Simulation summary

According to r2SCAN+rVV10, the clean ZrN(100) surface after uptake of 19.1 F atoms/nm² (cell area 0.84 nm²) (remark: a rebuilt layer, which a real surface needn't reach; from a provisional projection; the slab may be too thin) has a mean ICOHP of the intact Zr–N back bonds before modification, for surface Zr bonded to 2 F of the added atoms of -3.64 eV and a mean ICOHP of remaining zirconium–nitrogen back bonds after the modification at surface Zr attached to 2 added F of -3.77 eV.